Computed values

r2SCAN+D3(BJ) gives Cd3Br4Cl2 in P-1 (remark: doubtful) an orientationally averaged effective hole mass (harmonic average) of 1.220 m_e.
RPBE predicts that Cd4MgZn3Te8 in I-4m2 has an orientationally averaged effective hole mass (harmonic average) of 0.195 m_e and an energy relative to the composition-weighted average of CdZnTe2 and CdMgTe2 in their P-4m2 forms of 2.197 meV atom⁻¹.
DFT-PBE predicts that Al3Sc4N7 in C2/m has an orientationally averaged effective hole mass (harmonic average) of 0.438 m_e.
LAK predicts that NbV3O10 in Pm (remark: doubtful) has an orientationally averaged effective hole mass (harmonic average) of 4.647 m_e.
r2SCAN+rVV10 gives a sheet of BiSb5Se2Te7 in Cm (2 layers) an orientationally averaged effective hole mass (harmonic average) of 1.102 m_e.
DFT-PBEsol predicts that BaSrSn2O4 in P21 (remark: doubtful) has an orientationally averaged effective hole mass (harmonic average) of 0.993 m_e.
optB88-vdW gives a sheet of AlCl3 in C2/m (3 layers) an orientationally averaged effective hole mass (harmonic average) of 1.864 m_e.
PBE+D3(BJ) gives Bi4S4Br3Cl in Pm an orientationally averaged effective hole mass (harmonic average) of 0.827 m_e and an energy relative to the composition-weighted average of BiSBr and BiSCl in their Pnma forms of 1.387 meV atom⁻¹.
rVV10 predicts that a sheet of ThTe3 in P21/m (1 layer) has an orientationally averaged effective hole mass (harmonic average) of 0.515 m_e.
rev-vdW-DF2 gives W3TeS5 in Cm an orientationally averaged effective hole mass (harmonic average) of 0.829 m_e and an energy relative to the composition-weighted average of WS2 and WTe2 in their R3m forms of 14.00 meV atom⁻¹.
r2SCAN+D3(BJ) gives a sheet of In4Te2SeS in Cm (2 layers) an orientationally averaged effective hole mass (harmonic average) of 0.266 m_e.
DFT (LDA) predicts that Ca3S2Se in P-6m2 has an orientationally averaged effective hole mass (harmonic average) of 0.686 m_e.
DFT-PBEsol predicts that Sr5CdO6 in Pmmm (remark: doubtful) has an orientationally averaged effective hole mass (harmonic average) of 1.232 m_e.
DFT-PBEsol predicts that aluminium orthophosphate in I-4 has an orientationally averaged effective hole mass (harmonic average) of 4.889 m_e.
DFT-PBE predicts that Sc2GeSiO7 in Cm (remark: doubtful) has an orientationally averaged effective hole mass (harmonic average) of 3.062 m_e.
r2SCAN+rVV10 predicts that In3Al2N5 in Cm (remark: doubtful) has an orientationally averaged effective hole mass (harmonic average) of 0.932 m_e.
DFT-PBE gives Y2Sc2AlIn3N8 in P2 an orientationally averaged effective hole mass (harmonic average) of 0.650 m_e and a highest Γ-point phonon frequency of the simulation cell of 637.9 cm^-1.
r2SCAN+rVV10 gives Al2TaNbO8 in Cm (remark: doubtful) an orientationally averaged effective hole mass (harmonic average) of 1.353 m_e.
DFT (r2SCAN) gives InAlMgO4 in R3m (remark: doubtful) an orientationally averaged effective hole mass (harmonic average) of 2.553 m_e.
PBE+D3(BJ) gives Mg4H2O5 in P-3m1 an orientationally averaged effective hole mass (harmonic average) of 1.074 m_e.
SCAN gives an ultrathin sheet of 2H-tungsten(IV) telluride in P63/mmc (2-layer stack) an orientationally averaged effective hole mass (harmonic average) of 0.384 m_e.
WC predicts that GeSb2Se2Te2 in R3m has an orientationally averaged effective hole mass (harmonic average) of 0.288 m_e.
optB88-vdW gives an ultrathin sheet of InGaS2 in P63mc (4-layer stack) an orientationally averaged effective hole mass (harmonic average) of 4.044 m_e.
rev-vdW-DF2 gives InGaSSe in R3m an orientationally averaged effective hole mass (harmonic average) of 0.200 m_e.